First-principles data

* MgMn$_{2}$N$_{2}$ (space group C2/m): r2SCAN+rVV10 formation enthalpy -0.68 eV per atom
* BaZnSn$_{2}$Se$_{6}$ (space group P1): r²SCAN formation enthalpy -0.89 eV per atom
* cubic quadruple perovskite CaMn$_{7}$O$_{12}$: r2SCAN+rVV10 formation enthalpy -2.30 eV per atom
* Li6Zn5O8 (space group F222): r²SCAN formation enthalpy -1.72 eV per atom
* KCrTe$_{2}$ (space group P$\bar{3}$m1): r2SCAN+rVV10 formation enthalpy -0.81 eV per atom
* HfF4 (space group I4/mmm): r²SCAN formation enthalpy -3.94 eV per atom [experiment: HfF4 (monoclinic, C2/c): formation enthalpy -461.4 kcal/mol, or -4.002 eV/atom (298 K)]
* LiB$_{2}$ (space group P6/mmm): r²SCAN formation enthalpy -0.02 eV per atom
* Li$_{5}$MgPbBi (space group R3m): HSE06 formation enthalpy -0.48 eV per atom
* Ti2Al5Si (space group I-4m2): r²SCAN formation enthalpy -0.40 eV per atom
* BaAu$_{2}$Be$_{2}$ (space group I4/mmm): PBE formation enthalpy -0.29 eV per atom
* Ba$_{3}$Gd$_{4}$O$_{9}$ (space group R3): r²SCAN formation enthalpy -3.36 eV per atom
* RbAl$_{2}$F$_{7}$ (space group P4/mmm): HSE06 formation enthalpy -3.59 eV per atom
* CoMn3O4 (space group Pm): HSE06 formation enthalpy -1.81 eV per atom
* Ba$_{2}$OICl (space group C2/m): r2SCAN+rVV10 formation enthalpy -2.74 eV per atom
* MnFe2S4 (space group I-4): r²SCAN formation enthalpy -0.67 eV per atom
* NaLiSiO$_{3}$ (space group Cc): HSE06 formation enthalpy -2.53 eV per atom
* Mg$_{3}$AsP (space group P3m1): r²SCAN formation enthalpy -0.77 eV per atom
* Ca$_{6}$Sn$_{5}$Si$_{7}$O$_{30}$ (space group P$\bar{1}$): r2SCANh formation enthalpy -2.82 eV per atom
* CoSn-type tantalum nitride: r²SCAN formation enthalpy -0.88 eV per atom [experiment: formation enthalpy -59 kcal/mol (B35 type, 298 K)]
* CdZn$_{2}$SnTe$_{4}$ (space group R3m): r2SCAN+rVV10 formation enthalpy -0.44 eV per atom
* Li$_{2}$CoW$_{2}$O$_{8}$ (space group P$\bar{1}$): PBE formation enthalpy -1.99 eV per atom
* CdS$_{2}$O$_{7}$ (cadmium disulfate) (space group P2$_{1}$/c): r2SCANh formation enthalpy -1.42 eV per atom
* HfMnAl (space group Amm2): r²SCAN formation enthalpy -0.39 eV per atom
* FeScNb$_{2}$O$_{8}$ (space group P2/c): r2SCAN+U formation enthalpy -2.97 eV per atom
* Pt$_{13}$Sn$_{3}$ (space group Im$\bar{3}$m): PBE formation enthalpy -0.24 eV per atom
* Nb2SiB2 (space group P63/mmc), no spin: r²SCAN formation enthalpy -0.69 eV per atom
* MoReN (space group P3m1): r²SCAN formation enthalpy -0.23 eV per atom
* K$_{2}$BeF$_{4}$ (potassium tetrafluoroberyllate) (space group I$\bar{4}$): HSE06 formation enthalpy -3.09 eV per atom
* Ba$_{3}$CrS$_{5}$ (space group I4/mcm): PBE formation enthalpy -1.63 eV per atom
* CdCrO$_{3}$(SO$_{4}$) (space group P2$_{1}$): LDA formation enthalpy -1.71 eV per atom
* Lu$_{2}$Co$_{2}$Sn (space group P4/mbm): r²SCAN formation enthalpy -0.34 eV per atom
* Ba$_{4}$CuO$_{5}$ (space group Cmcm): r²SCAN formation enthalpy -2.40 eV per atom